Compound  Space group  Method  Result
orthorhombic RbBaSbO$_4$  #62  HSE06  theoretical least direct gap 4.55 eV; theoretical band gap with spin-orbit coupling 4.55 eV
monoclinic magnesium tungsten oxide Mg$_3$WO$_6$  #14  r2SCANh  theoretical least direct gap 4.53 eV; theoretical band gap with spin-orbit coupling 4.43 eV; density 5.79 g/cm³; energy above competing phases 65 meV/atom
monoclinic mercury scandium oxide HgScO$_2$  #12  HSE06  theoretical least direct gap 2.67 eV; theoretical band gap with spin-orbit coupling 1.79 eV; density 7.08 g/cm³; energy above competing phases 11 meV/atom
rhombohedral lanthanum copper aluminum oxide La$_2$CuAlO$_6$  #148  HSE06  theoretical least direct gap 2.46 eV